Computed values

Crystal	Space group	Theory	Result
Cu2Gd2In	P4/mbm, tetragonal	DFT (r2SCAN)	bulk modulus K 75 GPa
Cl6GaKU	P-31c, trigonal	r2SCAN+U	formation energy -1.84 eV atom⁻¹
C2FeGd	Amm2, orthorhombic	DFT (r2SCAN)	modulus of rigidity 92.3 GPa; Young's modulus 229 GPa; Poisson ratio 0.24; ρ 7.71 g/cm3; B 140 GPa; universal elastic anisotropy index 0.42
Al2Fe3W	P4/mmm, tetragonal	DFT (r2SCAN)	net magnetization 0.00 μB/atom
Al2Ba3Cu4	C2/m, monoclinic	DFT (r2SCAN)	Ba-5d N(EF) per eV per Ba atom 0.76; Cu-3d N(EF) per eV per Cu atom 0.13; Al-3p N(EF) per eV per Al atom 0.89
La4AsP2N	Cmcm	r2SCAN + spin-orbit coupling	valence-band spin splitting Δv 0.00 meV; spin-splitting parameter α of the valence band 0.00 eV Å; conduction-band spin splitting Δc 0.00 meV; SOC-induced spin-splitting parameter α (conduction band) 0.00 eV Å
La3CoWO6S3	P63/m	DFT (r2SCAN)	pressure derivative of the band gap -12.5 meV/GPa; calculated ∂Eg/∂(ln V) 1.44 eV; calculated logarithmic volume derivative of the minimum direct bandgap 1.03 eV; B 115 GPa
CoHfMn	Imma, orthorhombic	DFT (r2SCAN)	calculated Eg^SOC 0.00 eV